We ran RPBE on Ti₂GaAl (space group #47) and found that its DOS within ~0.2 eV of E_F is 0.829 states/eV per atom.